Calculated properties

formula	system	method	result
elemental silicon (Si)	hydrogen in an interstitial position neighboring substitutional tellurium, defect charge +1, point group C3v	PBEsol at r2SCAN's lattice	d(H–Si) at the defect (64-atom host supercell, 1 k-point) 1.564 Å
sinoite (disilicon dinitride oxide)	hydrogen in an interstitial position neighboring a vacancy on the nitrogen sublattice, charge state -2, C1 symmetry	DFT (r2SCAN)	H–Si bond length at the defect 1.568 Å; total spin magnetic moment 0 μB